Calculated properties

bond-cleaving attack of H₃PO₄ on the Si–O bond of the Si cluster model SiH(SiH₃)₂-OH in water, 3 further explicit waters, etchant at 1 mol/L, direct path with no adduct
functional: PBE0-D3(BJ)/SMD//B3LYP-D4
remark: this method missed its lab check
ΔG‡ at 25 °C (maximum rise in G from the reactants or any prior minimum): 56.5 kJ/mol
log10 of the Eyring rate constant per bond (s⁻¹) at 25 °C and 1 M etchant: 2.9

gaseous AlH2(OSiH3)⁺, doublet, cation of: dihydrido(siloxo)aluminium
functional: ωB97X-D3(BJ)
zero point energy (ZPE): 1.094 eV
lowest harmonic frequency: 86 cm⁻¹
highest harmonic frequency: 2333 cm⁻¹

Al-on-Ru antisite defect 4.3 Å under the Al-terminated (100) face of RuAl
functional: RPBE on rescaled rev-vdW-DF2 geometries
remark: the same calculation in rev-vdW-DF2 missed its lab check on pure metals
Al_Ru defect formation energy with chemical potentials from solid Al and solid Ru: 0.17 eV

NH₂ on CsCl-type RuSi(110) with mixed Ru/Si termination, 0.97 nm² cell
functional: rev-vdW-DF2
Φ(θ = 8.2 nm⁻²): 2.77 eV
mean atoms-in-molecules (Bader) net charge per adsorbate at 8.2 per square nanometre: -0.69 e
Φ(θ = 10.3 nm⁻²): 2.86 eV
mean atoms-in-molecules (Bader) net charge per adsorbate at 10.3 per square nanometre: -0.64 e
Φ(θ = 12.3 nm⁻²): 3.08 eV
mean atoms-in-molecules (Bader) net charge per adsorbate at 12.3 per square nanometre: -0.60 e

reactant complex of the gas-phase reaction Hf(N(CH3)2)3Cp + HOSiH2OSiH2OH → Hf(OSiH2OSiH2OH)(N(CH3)2)2Cp + HN(CH3)2, singlet; second reactant: a molecular model of a pair of neighbouring silanols; surface modeled: silica
functional: PBE0-D3(BJ)//ωB97X-D3(BJ)
remark: not checked against measurements
relative enthalpy ΔH at 298 K (isolated reactants taken as zero): -61.3 kJ/mol

the reaction Al(C2H5)2F* → Al(C2H5)F* + C2H5* on Al/Ni-terminated NiAl(110)
functional: harmonic transition-state theory on rev-vdW-DF2
remark: this method missed its lab check on barriers
log10(k1/s⁻¹), forward step, T = 200 °C: 9.3
log10(k1/s⁻¹), forward step, T = 300 °C: 9.8
log10(k1/s⁻¹), forward step, T = 400 °C: 10.1
log10 of the backward rate constant in site⁻¹ s⁻¹ at 300 °C and unit coverages: 10.4
log10 of the reaction probability per gas-surface collision at 300 °C: 0.0

low-density amorphous structure of InGaZnO₄ at 4.75 grams per cubic centimetre, O atom (bonded to 1 In, 1 Ga and 1 Zn at 1.84 to 2.05 Å) (the higher in coupling of 2 such), defect-free, quenched sample 5
functional: r2SCAN
remark: such values missed their lab check; a learned potential made the glass
¹⁷O quadrupole coupling constant (C_Q): 5.52 MHz
quadrupolar asymmetry: 0.58

gas-phase reaction Rh(C2H4)2Cp → Rh(C2H4)Cp + C2H4
functional: a collision-limit estimate on PBE0-D3(BJ) with Lindemann falloff
remark: not checked against measurements
log10 of an upper bound on the rate constant in s⁻¹ at 300 °C, in 100 Pa of N₂: 2.6

oxygen vacancy near the a-HfO₂/a-In₃GaZn₂O₈ interface, 5.5 Å into the amorphous HfO2 from interface 2, at a site bonded to 3 Hf
functional: HSE06
remark: one site in one model
net spin magnetic moment in charge state 0: 0.00 Bohr magnetons
shortest Hf–Hf internuclear distance across the vacancy with defect charge q = 0: 3.46 angstrom

interstitial H atom near the interface of Al₀.₂₅Ga₀.₇₅N strained in-plane to GaN(0001), 2.5 Å into the Al0.25Ga0.75N from interface 1, the Ga face, (0001), of GaN against Al0.25Ga0.75N, bonded to 1 Ga + 1 N at charge +1, bonded to 1 Al + 2 Ga at charge -1
functional: HSE06
remark: one site in one model; a metastable level; this method missed its lab check
(0/-1) charge transition level above the VBM of GaN: 1.96 eV
thermodynamic transition level (0/-1), energy below the conduction band edge of GaN: 1.25 eV
(0/-1) charge transition level above the VBM of Al₀.₂₅Ga₀.₇₅N: 2.16 eV
thermodynamic transition level (0/-1), energy below the conduction band edge of Al₀.₂₅Ga₀.₇₅N: 1.56 eV

NbAu2 in P6/mmm
functional: PBEsol + Boltzmann transport with electron-phonon scattering
remark: the same calculation in r2SCAN missed its lab check on Hall coefficients for a constant mean free path; the lattice has imaginary phonons at 295 K in one or more functionals; so anisotropic that a polycrystal's value can lie far from the mean; the phonons aren't converged
ordinary Hall effect (OHE) coefficient in a weak a-axis magnetic field at 295 K (negative for electrons): 0.976 ×10⁻¹⁰ m³/C
low-field ordinary RH (295 K, H ∥ c): 15.8 ×10⁻¹⁰ m³/C
ordinary RH at 295 K (low-field limit, directional average, negative if electron-like): 5.91 ×10⁻¹⁰ m³/C
295 K Hall mobility calculated from directional means (phonon scattering only): 37 cm² V⁻¹ s⁻¹

an isolated pair of neutral Ar and Re atoms, lowest electronic state found, classical scattering by the repulsive part of the potential, Ar striking Re at rest, by laboratory energy
functional: scalar-relativistic r2SCAN
remark: not checked against measurements
nuclear contribution to the stopping cross section at 121 eV: 150 eV Å²
nuclear contribution to the stopping cross section at 364 eV: 278 eV Å²
nuclear contribution to the stopping cross section at 1215 eV: 502 eV Å²
nuclear contribution to the stopping cross section at 3644 eV: 777 eV Å²

amorphous Ta₂O₅ with 4.7×10¹⁴ OH/cm², reaction C5H7O2* + H2O → Hacac + OH* at a full inhibitor layer of acetylacetone (enol) (bound by Hacac + OH* → C5H7O2* + H2O; 3.1 per nm²), 1.27 nm² cell
functional: r2SCAN+rVV10
remark: one patch of a glass that a learned potential made; the slab has a lower form; the top comes before the co-reactant splits
dTS(H–O) of the bond formed in the reaction: 1.00 angstrom
dTS(O–Ta) of the bond formed in the reaction: 2.03 angstrom
dTS(O–H) of the bond cleaved in the reaction: 1.75 angstrom
lower bound on the imaginary frequency along the reaction coordinate at the transition state: 185 cm⁻¹

amorphous multicomponent oxide with In, Ga and Zn cations in a mole ratio of 5:1:3, In atom (neighbours O at 2.10, 2.18, 2.19, 2.20, 2.24 and 2.35 Å; nearest metal In at 3.12 Å; 2.69 Å from the defect) at interstitial H (charge 0; as H on metal; nearest metals Zn at 1.8 Å, In at 2.0 Å, In at 2.7 Å, Zn at 2.9 Å and Zn at 3.6 Å)
functional: LAK on r2SCAN geometries
remark: a learned potential made the glass; the structure isn't a minimum in HSE06; this form is never the stable one in HSE06
l = 0 component of the spin population in the atom's PAW augmentation sphere: -0.003 electrons
p-projected spin density integrated over the atomic PAW sphere: -0.003 electrons
local d spin magnetization in the PAW sphere: 0.000 electrons

beta-Si₃N₄, Si-site vacancy (V_Si), charge -1, spin 1/2, about C1 symmetry, nucleus: N with 2 Si at 1.69 Å, with the most spin
functional: r2SCAN on HSE06 geometries
¹⁴N quadrupole coupling constant e²qQ/h: 5.03 MHz
atomic spin population (Voronoi partitioning): 0.746 electrons

Ag in Fm3̄m, No. 225, Ta_Ag at the (111) intrinsic stacking fault
functional: RPBE on r2SCAN geometries
remark: not checked against measurements
E_seg at the site nearest the fault plane, negative for binding: 0.051 eV
E_seg at the most stable site near the fault, negative for binding: 0.006 eV

polar orthorhombic (Pca21) HfO2 with Bi on 12.5% of the cation sites and compensating vacancies on 3.12% of the O sites, stress-free, one quasi-random Hf28Bi4O62 cell, uniform polarization reversal through the tetragonal structure
functional: r2SCAN
remark: the same calculation in r2SCAN+rVV10 missed its lab check; real films switch at far lower fields
intrinsic switching field from the maximum slope of the energy path, forward: 12.3 MV/cm
Ec,int from the path's maximum slope, backward direction: 12.7 MV/cm

monoclinic ZrO2 in P21/c, interstitial Zr, charge +4, atom: Zr with 7 O at 2.08 to 2.22 Å, 3.3 Å from the defect
functional: HSE06 ΔSCF on r2SCAN geometries
remark: such values missed their lab check, which had only other elements
Zr 3d BE shift vs. pristine crystal: 0.86 eV

Mn-doped Σ13 (431)[1̄11] symmetric tilt grain boundary in fcc Cu, most stable site, one solute atom per 0.98 nm²
functional: r2SCAN
shortest Mn-Cu distance from the solute: 2.55 angstrom
Bader charge on the Mn solute atom: 0.79 e
Hirshfeld magnetic moment of the manganese solute: 4.14 Bohr magnetons
Voronoi cell volume of the Mn solute: 14.3 Å3

free-standing hexagonal BN monolayer with one N atom replaced by B
functional: r2SCAN+rVV10
remark: the conduction band edge is a weakly bound state; such values missed their lab check
(0/+) donor level below the conduction band: 5.64 eV
(−/0) acceptor level below the conduction band: 2.09 eV

cubic Y2O3 in Ia-3, vacancy of O, in its lowest form at each charge
functional: DD-r2SCAN
remark: not checked against measurements
relaxation volume for q = +1, EF at the VBM: 0.9 Å3
relaxation volume at charge +1, Fermi level at the bottom of the conduction band: 5.5 Å3

antipolar orthorhombic (Pbca) HfO2, clamped to the polar phase's (111) plane at +1% biaxial strain, in its own lowest orientation
functional: r2SCAN
remark: not checked against measurements
relative energy with respect to the ferroelectric Pca2_1 film: -10.3 meV per formula unit

gas-phase reaction MoCl5 → MoCl4 + Cl
functional: a collision-limit estimate on PBE0-D3(BJ) with Lindemann falloff
remark: not checked against measurements
log10 of an upper bound on the rate constant in s⁻¹ at 300 °C, in 100 Pa of N₂: -0.8

the reaction Mo(NH2)Br3* → Mo(NH2)Br2* + Br* on Mo/N-terminated β-Mo2N(001)
functional: harmonic transition-state theory on rev-vdW-DF2
remark: this method missed its lab check on barriers
log10(k1/s⁻¹), forward step, T = 200 °C: 8.8
log10(k1/s⁻¹), forward step, T = 300 °C: 9.5
log10(k1/s⁻¹), forward step, T = 400 °C: 10.0
log10 of the backward rate constant in site⁻¹ s⁻¹ at 300 °C and unit coverages: 8.9